Computed values

Q: What does LDA+SOC give for orthorhombic Ba4TeSeH4 (#65) (remark: doubtful: it includes the strain energy of another functional's geometry)?
A: The energy of mixing from Ba2TeH2 and Ba2SeH2 in the I4/mmm structure is 11.97 meV/atom.